DFT results

1. Ba4CeIr3O12 [C2/m]: DFT (r2SCAN) average QTAIM atomic volume of Ba 23.0 Å³, average QTAIM atomic volume of Ce 14.9 Å³, average QTAIM atomic volume of Ir 11.6 Å³, average QTAIM atomic volume of O 12.8 Å³
2. CuSe₄Y₂ [P2₁/m]: DFT (r2SCAN) average QTAIM atomic volume of Y 15.4 Å³, average QTAIM atomic volume of Cu 12.9 Å³, average QTAIM atomic volume of Se 28.4 Å³
3. Ca₅GaGe₂ [I4/mcm]: DFT (r2SCAN) rigidity modulus 25.7 GPa, Young's modulus 62.9 GPa, negative ratio of transverse to axial strain 0.22, D_calc 3.06 g/cm³, bulk modulus B 37.1 GPa, universal elastic anisotropy index 0.40
4. FeH₈Mg₂Na₂ [Pbam]: DFT (r2SCAN) principal EFG component V_zz at the Na site -0.87 ×10²¹ V/m², electric field gradient asymmetry η at the sodium nucleus 0.32, magnitude of the Na quadrupole coupling constant 2.20 MHz, maximum sodium nuclear quadrupole resonance (NQR) frequency 1.12 MHz, principal EFG component V_zz at the Mg site 1.00 ×10²¹ V/m², electric field gradient asymmetry η at the magnesium nucleus 0.05
5. AgGa₃Y₂Zn₄ [P-4m2]: DFT (r2SCAN) PDOS(E_F) of yttrium 4d orbitals per eV per atom of Y 0.66, PDOS(E_F) of silver 4d orbitals per eV per atom of Ag 0.057, PDOS(E_F) of zinc 3d orbitals per eV per atom of Zn 0.011, PDOS(E_F) of gallium 4s orbitals per eV per atom of Ga 0.022, PDOS(E_F) of gallium 4p orbitals per eV per atom of Ga 0.32
6. Sc6P5S [C2/m]: DFT (r2SCAN) PDOS(E_F) of scandium 3d orbitals per eV per atom of Sc 0.27, PDOS(E_F) of phosphorus 3p orbitals per eV per atom of P 0.051, PDOS(E_F) of sulfur 3p orbitals per eV per atom of S 0.035
7. LaIrAs2 [Cmcm]: DFT (r2SCAN) atomic volume 21 Å³ per atom
8. Mn3GeS7 [P1]: r2SCAN+rVV10 DOS-weighted average of E − E_VBM over occupied S 3p states -3.11 eV
9. BaCa₂O₈P₂ [R-3]: DFT (r2SCAN) linear pressure coefficient of E_g 33.1 meV/GPa, calculated band-gap deformation potential dE_g/d ln V -2.91 eV, calculated direct band gap deformation potential ∂E_g,dir/∂ln V -2.56 eV, bulk modulus B 88.1 GPa
10. Ga₅Ir₃La₂ [Ibam]: DFT (r2SCAN) DOS at the Fermi level 0.45 per eV per atom
11. Li3ScRh2O6 [C2/m]: DFT (r2SCAN) convex hull distance ΔE_hull 1 meV/atom, cohesive energy of the solid 5.09 eV atom⁻¹, D_calc 5.35 g/cm³
12. Co₃RhS₆ [R-3]: DFT (r2SCAN) mean net atomic charge of Co from Bader analysis 0.80 e, mean net atomic charge of Rh from Bader analysis 0.60 e, mean net atomic charge of S from Bader analysis -0.50 e
13. C₈H₁₆FeN₄Na₂O₄S₂ [P2₁/c]: r2SCAN+rVV10 3d orbital population per Fe atom (occupied states) 6.9, DOS-weighted average of E − E_VBM over occupied Fe 3d states -1.24 eV, 2p orbital population per C atom (occupied states) 3.0, DOS-weighted average of E − E_VBM over occupied C 2p states -4.72 eV, 2p orbital population per O atom (occupied states) 5.0, DOS-weighted average of E − E_VBM over occupied O 2p states -3.89 eV
14. K2TlDyI6 [R3]: r2SCAN+rVV10 atomic volume 45 Å³ per atom
15. ordered Hf₂Ge₀.₅Si₀.₅ [I422]: DFT (r2SCAN) DOS at the Fermi level 0.38 per eV per atom
16. Sb₃SnZn₃ [R-3]: r2SCAN+rVV10 calculated energy band gap 0.0 eV
17. O₉P₃Sn [P312]: r2SCAN shifted to the HSE06 gap refractive index for 589 nm light polarised normal to the c axis 1.56, real part of the refractive index for E ∥ c at 589 nm 1.62
18. Ba₆OSSn₂ [Fm-3m]: r2SCAN+rVV10 real part of the relative permittivity at 633 nm 6.5, optical dielectric constant (imaginary part, 633 nm) 14
19. C₂NaO₆Zn [R-3]: DFT (r2SCAN) atomic volume 11 Å³ per atom
20. B₂CoNb [Pnma]: r2SCAN with spin–orbit coupling m_orb(Co) for M ∥ b 0.036 Bohr magnetons, local orbital moment on Co for spin quantisation along the c axis 0.048 Bohr magnetons
21. N₃OTi₄ [Pm-3m]: DFT (r2SCAN) bulk modulus B_0 284 GPa
22. Sc2Ni2Ga [Cmmm]: DFT (r2SCAN) unscreened Drude plasma frequency ħω_p 4.74 eV, minimum unscreened plasma energy over polarizations 2.77 eV, lowest volume plasmon energy E_p 14.21 eV, −Re(ε)/Im(ε) at a wavelength of 633 nm 0.26, solar absorptance of an opaque sample 40 %, luminous transmittance of a 10 nm thick film 28 %
23. CsNiPS₄ [I4/mcm]: r2SCAN+rVV10 shifted to the HSE06 gap optical absorption edge at 1 μm⁻¹ (direct transitions only) 3.33 eV, calculated absorption onset energy minus bandgap 0.35 eV, optical absorption edge at 10 μm⁻¹ (direct transitions only) 3.48 eV, α_dir(589 nm) 0.00 per μm, ideal solar cell efficiency for a 0.5 μm thick absorber with direct absorption only 2.0 %
24. AuSbTe [P3m1]: r2SCAN+rVV10 unscreened Drude plasma frequency ħω_p 6.45 eV, lowest volume plasmon energy E_p 16.03 eV, −Re(ε)/Im(ε) at a wavelength of 633 nm 1.4, solar absorptance of an opaque sample 17 %, luminous transmittance of a 10 nm thick film 16 %, width of the hyperbolic region 0.00 eV
25. CrTi₂V₃ [R-3m]: DFT (r2SCAN) Curie temp. 382 K, mean-field transition temperature T_MF 643 K, T_CW -542 K, width of the magnon spectrum 385 meV
26. BPrRh₃ [Pm-3m]: DFT (r2SCAN) NN Rh–B separation 2.12 Å, NN Pr–Rh separation 3.00 Å
27. Br₁₀NRe₂Tl₃ [I4/mmm]: r2SCAN+rVV10 convex hull distance ΔE_hull 10 meV/atom, cohesive energy of the solid 3.31 eV atom⁻¹, D_calc 6.26 g/cm³, energy of formation including the spin-orbit interaction -0.599 eV atom⁻¹
28. Ga4SiSe7 [Pc]: r2SCAN+rVV10 m*_DOS (electrons) 0.34 mₑ, effective conduction band density of states (300 K) 5e+18 cm⁻³, energy difference between the first and second conduction bands 0.10 eV, hole effective mass m_h* 2.1 mₑ, effective hole mass for density of states calculations 3.0 mₑ, effective density of states in the valence band at room temperature 1.3e+20 cm⁻³
29. Ag₃Ba₃Sr₂ [Cmcm]: DFT (r2SCAN) worst-axis ρ_0λ 43.4 ×10⁻¹⁶ Ω m², spin polarization of the current -23 %
30. CaP₆Pt₄ [C2/c]: hybrid DFT (HSE06) calculated energy band gap 0.7 eV
31. TlScSnS3 [Cmcm]: r2SCAN+rVV10 shifted to the HSE06 gap refractive index at 589 nm for light polarized along a 3.24, index of refraction along b at a wavelength of 589 nm 3.23, real part of the refractive index for E ∥ c at 589 nm 3.25
32. HgI₆K₂U [R3]: r2SCAN+U atomic volume 51 Å³ per atom